Computed values

Within DFT (r2SCAN), an O atom (bonded to 1 In and 3 Zn; 3.10 Å from the defect) at an O vacancy with one H 2.8 Å away (charge -1; as H on metal; the missing O was bonded to 1 In, 1 Ga and 2 Zn; the metals nearest to the vacant site are Ga at 1.5 Å, In at 1.8 Å, Zn at 2.7 Å, Zn at 2.9 Å and Zn at 3.0 Å) in amorphous In-Ga-Zn oxide (In:Ga:Zn = 3:1:2) (remark: such values missed their lab check; a learned potential made the glass; it may ionize in a larger cell; metals trap two of the electrons, and in HSE06 such forms are almost never as stable as charge +1) is found to have a nuclear quadrupole coupling constant C_Q of ¹⁷O of 4.71 MHz and a ηQ of 0.28.
An O atom (bonded to 1 Ga and 3 Zn; 3.39 Å from the defect) at an O vacancy holding one H (charge -1; as H on metal; the missing O was bonded to 4 Zn; nearest metals Zn at 1.6 Å, Zn at 1.8 Å, Zn at 1.8 Å, Zn at 2.3 Å and Zn at 3.1 Å) in amorphous oxide with a metal composition of In:Ga:Zn = 1:3:6 was studied in LAK on r2SCAN geometries (remark: such values missed their lab check; a learned potential made the glass; metals trap two of the electrons, and in HSE06 such forms are almost never as stable as charge +1), where its nuclear quadrupole coupling constant C_Q of ¹⁷O equals 2.41 MHz.
An O atom (bonded to 1 In and 2 Ga; 2.75 Å from the defect) at an O vacancy (charge 0; the missing O was bonded to 1 In and 2 Ga; nearest metals In at 1.5 Å, Ga at 1.9 Å, In at 3.2 Å, Ga at 3.2 Å and Ga at 3.4 Å) in amorphous In-Ga oxide (In:Ga = 2:1) was studied in HSE06 on r2SCAN geometries (remark: such values missed their lab check; a learned potential made the glass; includes a lasting rearrangement of the glass; the sign means little, as η is near 1), where its nuclear quadrupole coupling constant C_Q of ¹⁷O equals -4.59 MHz.
Within HSE06 on r2SCAN geometries, an O atom (bonded to 3 Zn; to 1 In and 3 Zn without the defect; 2.66 Å from the defect) at an O vacancy holding two H (charge 0; as two H on metals; the missing O was bonded to 3 In and 1 Zn; nearest metals In at 2.0 Å, Zn at 2.3 Å, In at 2.5 Å, In at 2.5 Å and Zn at 2.6 Å) in amorphous oxide with a metal composition of In:Ga:Zn = 2:1:3 (remark: such values missed their lab check; a learned potential made the glass) is found to have a nuclear quadrupole coupling constant C_Q of ¹⁷O of 3.99 MHz.